Within r2SCAN meta-GGA, the (111) surface of TiMo7 (P4/mmm) is found to have a γ_surf of 3.26 J m-2.